Computed values

wurtzite gallium mononitride, zinc incorporated on the gallium sublattice adjacent to manganese incorporated on the gallium sublattice (Zn<sub>Ga</sub>–Mn<sub>Ga</sub>), charge +1, spin 1, about Cs symmetry, nucleus: Ga with 4 N at 1.93 to 2.03 Å, 3.2 Å from the atom with the most spin by PBEsol on HSE06 geometries (remark: the isotropic part lacks core polarization) => ⁶⁹Ga isotropic hyperfine coupling 23.1 MHz, Ga-69 dipolar hyperfine constant A<sub>dip</sub> (A∥ = A<sub>iso</sub> + 2A_dip) 1.96 MHz
periclase (magnesium monoxide), scandium incorporated on the magnesium sublattice adjacent to gallium incorporated on the magnesium sublattice (Sc<sub>Mg</sub>–Ga<sub>Mg</sub>), charge +1, spin 1/2, about C2v symmetry, nucleus: Ga with 4 O at 2.02 to 2.17 Å, part of the defect and with the most spin by r2SCAN on HSE06 geometries (remark: this charge is never the stable one; the isotropic part lacks core polarization; in a test radical the isotropic part was over 25% off the all-electron value) => ⁶⁹Ga isotropic hyperfine coupling 7556 MHz, Ga-69 dipolar hyperfine constant A<sub>dip</sub> (A∥ = A<sub>iso</sub> + 2A_dip) 21.6 MHz